First-principles data

| crystal | symmetry | system | theory | remark | result |
|---|---|---|---|---|---|
| Pt2CuAl2 | P4/mbm, tetragonal | neutral aluminum vacancy (VAl), vs. pure elements, 30 atoms/cell | vdW-DF-cx | doubtful: it includes the strain energy of another functional's geometry | formation energy 2.50 eV |
| Cu2TeBr6 | R-3 | sheet, 2 layers | rVV10 | - | EA 4.90 eV |
| NbMoAlC | P63mc | Ti substituting for Mo, 1 in 8 | r²SCAN | - | N(E) within ~0.4 eV of E_F 0.409 states/eV per atom |
| SrSiO3 | Pm-3m, cubic | erbium replacing strontium (ErSr), with 25% erbium | MGGAC | doubtful | cell spin magnetic moment 2.498 μB; maximum local spin moment 2.437 μB |
| ordered Ba0.75Ca0.25(11-20) slab | P-6m2, hexagonal | d_slab = 4.2 Å | r²SCAN | - | calculated energy gap 0.00 eV |
| Zr2TiN2(010) slab | C2/m, monoclinic | d_slab = 9.2 Å | HSE06 | - | electron work function 3.35 eV |
| CrIrNi | P21/m | (010) surface, 6.2 Å film | TM | doubtful: it includes the strain energy of another functional's geometry | surface formation energy 3.04 J m⁻² |
| PbS2(001) slab | Pnnm, orthorhombic | d_slab = 10.9 Å | PBEsol | - | ionization potential 4.21 eV |
| Sn2PtS4Se2 | Cm, monoclinic | - | r2SCAN+D3(BJ) | - | CBM effective mass 0.77 m0 |
| Cu3Sn | P6_3/mmc, hexagonal | ruthenium replacing copper (RuCu), substitution level 1/18 | PET-OMAD-S (machine-learned potential) | - | ΔE_sub 0.30 eV |
| Mo2RuCu(110) slab | P4mm, tetragonal | d_slab = 6.7 Å | optB88-vdW | - | electron work function 4.86 eV |
| Co2Ag2Cu | R3m, rhombohedral | - | PBEsol+DMFT | - | largest long-lived d-shell local moment in the paramagnetic state 1.568 μB; largest unscreened (instantaneous) d-shell local moment 1.846 μB; ratio of the quasiparticle effective mass to the band mass 5.718 |
| Cs2SnBr2Cl4 | I4/mmm | Se substituting for Br, 1 in 8 | PET-OMat-S (machine-learned potential) | - | ΔE_sub 2.34 eV |
| Cu2HgSiSSe3 | Cm, monoclinic | - | MS-PBEl | - | harmonic mean of the directional hole effective masses 0.240 m0 |
| La2ScPt3Si4 | P-4m2, tetragonal | neutral scandium antisite on the platinum site (ScPt) (5-fold site), supercell size: 30 atoms | mBEEF | - | N(E) within ~0.4 eV of E_F 0.393 states/eV per atom |
| LaPdSn | P-62m | (10-10) surface, 19.7 Å film | r²SCAN | - | avg. NN distance r_NN 2.932 angstrom; height difference between the highest and lowest nuclei in the film 18.50 angstrom; shortest interatomic distance 2.803 angstrom |